Task: estimate the ωB97M-V//ωB97X-D3(BJ) result for gaseous MoF3Cl2 (name: dichlorotrifluoromolybdenum).
Answer: ΔE_relax (cation, neutral geometry → cation geometry) -0.45 eV and anion relaxation energy (E_relaxed − E_neutral geometry) -0.51 eV

Q: What does ωB97M-V//ωB97X-D3(BJ) give for gaseous AuMe(PF3) (name: methyl(trifluorophosphine)gold)?
A: The ΔE_relax (cation, neutral geometry → cation geometry) is -0.38 eV.

Task: estimate the ωB97M-V//ωB97X-D3(BJ) result for gaseous InCl3(CO) (name: carbonyltrichloroindium).
Answer: ΔE_relax (cation, neutral geometry → cation geometry) -0.97 eV

Q: What does ωB97M-V//ωB97X-D3(BJ) give for gaseous AlMe2(tBu) (name: (tert-butyl)dimethylaluminium)?
A: The ΔE_relax (cation, neutral geometry → cation geometry) is -0.87 eV.

Q: What does ωB97M-V//ωB97X-D3(BJ) give for gaseous TiCl2(NMe2)2 (name: dichlorobis(dimethylamido)titanium)?
A: The ΔE_relax (cation, neutral geometry → cation geometry) is -0.67 eV and the anion relaxation energy (E_relaxed − E_neutral geometry) is -0.64 eV.

Q: What does ωB97M-V//ωB97X-D3(BJ) give for gaseous RuCpH(CO)2 (name: dicarbonyl(cyclopentadienyl)hydridoruthenium)?
A: The ΔE_relax (cation, neutral geometry → cation geometry) is -0.65 eV.

Task: estimate the ωB97M-V//ωB97X-D3(BJ) result for gaseous Hf(NH2)(NMe2) (name: amido(dimethylamido)hafnium).
Answer: ΔE_relax (cation, neutral geometry → cation geometry) -0.23 eV

Q: What does ωB97M-V//ωB97X-D3(BJ) give for gaseous SnMe3F (name: fluorotrimethyltin)?
A: The ΔE_relax (cation, neutral geometry → cation geometry) is -0.97 eV.

Task: estimate the ωB97M-V//ωB97X-D3(BJ) result for gaseous CFBr2I (name: dibromofluoroiodomethane).
Answer: ΔE_relax (cation, neutral geometry → cation geometry) -0.24 eV and anion relaxation energy (E_relaxed − E_neutral geometry) -0.95 eV

Q: What does ωB97M-V//ωB97X-D3(BJ) give for gaseous HfH3Cl (name: chlorotrihydridohafnium)?
A: The change in cation energy upon geometry optimization from the neutral structure (cation rearranges) is -2.17 eV and the anion relaxation energy (E_relaxed − E_neutral geometry) is -0.16 eV.

Task: estimate the ωB97M-V//ωB97X-D3(BJ) result for gaseous PdCl2(PMe3) (name: dichloro(trimethylphosphine)palladium).
Answer: ΔE_relax (cation, neutral geometry → cation geometry) -0.20 eV and anion relaxation energy (E_relaxed − E_neutral geometry) -0.57 eV

Task: estimate the ωB97M-V//ωB97X-D3(BJ) result for gaseous Rh(MeCp)(C2H4)2 (name: bis(ethylene)(methylcyclopentadienyl)rhodium).
Answer: ΔE_relax (cation, neutral geometry → cation geometry) -0.61 eV

Q: What does ωB97M-V//ωB97X-D3(BJ) give for gaseous RuBr4 (name: ruthenium tetrabromide)?
A: The ΔE_relax (cation, neutral geometry → cation geometry) is -0.04 eV.

Task: estimate the ωB97M-V//ωB97X-D3(BJ) result for gaseous AsHMe (name: hydrido(methyl)arsenic).
Answer: ΔE_relax (cation, neutral geometry → cation geometry) -0.06 eV and anion relaxation energy (E_relaxed − E_neutral geometry) -0.04 eV

Task: estimate the ωB97M-V//ωB97X-D3(BJ) result for gaseous GaMe3(PMe3) (name: trimethyl(trimethylphosphine)gallium).
Answer: ΔE_relax (cation, neutral geometry → cation geometry) -1.09 eV

Q: What does ωB97M-V//ωB97X-D3(BJ) give for gaseous SiEt3 (name: triethylsilicon)?
A: The ΔE_relax (cation, neutral geometry → cation geometry) is -1.03 eV and the anion relaxation energy (E_relaxed − E_neutral geometry) is -0.58 eV.

Task: estimate the ωB97M-V//ωB97X-D3(BJ) result for gaseous HfOF2 (name: difluorooxohafnium).
Answer: ΔE_relax (cation, neutral geometry → cation geometry) -0.79 eV and anion relaxation energy (E_relaxed − E_neutral geometry) -0.05 eV

Q: What does ωB97M-V//ωB97X-D3(BJ) give for gaseous W(C6H6)(CO)2 (name: (benzene)dicarbonyltungsten)?
A: The ΔE_relax (cation, neutral geometry → cation geometry) is -0.24 eV and the anion relaxation energy (E_relaxed − E_neutral geometry) is -0.21 eV.

Q: What does ωB97M-V//ωB97X-D3(BJ) give for gaseous AlCl(OSiMe3) (name: chloro(trimethylsiloxo)aluminium)?
A: The change in cation energy upon geometry optimization from the neutral structure (cation rearranges) is -1.69 eV and the anion relaxation energy (E_relaxed − E_neutral geometry) is -0.56 eV.

Task: estimate the ωB97M-V//ωB97X-D3(BJ) result for gaseous MoO2(acac)2 (name: bis(acetylacetonato)dioxomolybdenum).
Answer: ΔE_relax (cation, neutral geometry → cation geometry) -0.65 eV and anion relaxation energy (E_relaxed − E_neutral geometry) -0.69 eV

Task: estimate the ωB97M-V//ωB97X-D3(BJ) result for gaseous WF3 (name: tungsten trifluoride) (remark: a ground state's spin is unsure; spin-contaminated).
Answer: ΔE_relax (cation, neutral geometry → cation geometry) -0.59 eV

Q: What does ωB97M-V//ωB97X-D3(BJ) give for gaseous CBr2 (name: dibromomethylene)?
A: The ΔE_relax (cation, neutral geometry → cation geometry) is -0.80 eV and the anion relaxation energy (E_relaxed − E_neutral geometry) is -0.33 eV.

Task: estimate the ωB97M-V//ωB97X-D3(BJ) result for gaseous Rh(hfac) (name: (hexafluoroacetylacetonato)rhodium) (remark: a ground state's spin is unsure).
Answer: ΔE_relax (cation, neutral geometry → cation geometry) -0.65 eV

Q: What does ωB97M-V//ωB97X-D3(BJ) give for gaseous MoBr(CO) (name: bromo(carbonyl)molybdenum)?
A: The ΔE_relax (cation, neutral geometry → cation geometry) is -0.47 eV and the anion relaxation energy (E_relaxed − E_neutral geometry) is -0.27 eV.

Task: estimate the ωB97M-V//ωB97X-D3(BJ) result for gaseous SO (name: sulfur monoxide).
Answer: ΔE_relax (cation, neutral geometry → cation geometry) -0.15 eV and anion relaxation energy (E_relaxed − E_neutral geometry) -0.16 eV

Task: estimate the ωB97M-V//ωB97X-D3(BJ) result for gaseous Ta(NEtMe)2 (name: bis(ethylmethylamido)tantalum) (remark: a ground state's spin is unsure).
Answer: change in cation energy upon geometry optimization from the neutral structure (cation rearranges) -0.27 eV

Task: estimate the ωB97M-V//ωB97X-D3(BJ) result for gaseous GeMe2(tBu) (name: (tert-butyl)dimethylgermanium).
Answer: ΔE_relax (cation, neutral geometry → cation geometry) -0.94 eV and anion relaxation energy (E_relaxed − E_neutral geometry) -0.64 eV

Q: What does ωB97M-V//ωB97X-D3(BJ) give for gaseous TiI (name: titanium monoiodide)?
A: The ΔE_relax (cation, neutral geometry → cation geometry) is -0.06 eV and the anion relaxation energy (E_relaxed − E_neutral geometry) is -0.11 eV.

Q: What does ωB97M-V//ωB97X-D3(BJ) give for gaseous SiF3Cl (name: chlorotrifluorosilane)?
A: The ΔE_relax (cation, neutral geometry → cation geometry) is -0.69 eV.

Q: What does ωB97M-V//ωB97X-D3(BJ) give for gaseous SbO2 (name: antimony dioxide) (remark: a ground state's spin is unsure)?
A: The ΔE_relax (cation, neutral geometry → cation geometry) is -0.27 eV.

Task: estimate the ωB97M-V//ωB97X-D3(BJ) result for gaseous SnClBr3 (name: tribromochlorotin).
Answer: ΔE_relax (cation, neutral geometry → cation geometry) -0.80 eV and anion relaxation energy (E_relaxed − E_neutral geometry) -1.03 eV

Q: What does ωB97M-V//ωB97X-D3(BJ) give for gaseous HfClBr (name: bromochlorohafnium) (remark: spin-contaminated)?
A: The ΔE_relax (cation, neutral geometry → cation geometry) is -0.59 eV and the anion relaxation energy (E_relaxed − E_neutral geometry) is -0.08 eV.